| Formula | Symmetry | Method | Cell volume per atom [Å^3/atom] |
|---|---|---|---|
| Rb4KAg3F12 | I4/mmm | r2SCAN | 17.6 |